LDA gives calcium zirconate (010) (space group No. 63) (t$_{film}$ = 10.3 Å) (remark: doubtful: it includes the strain energy of another functional's geometry) a γ$_{surf}$ of 1.61 J/m2.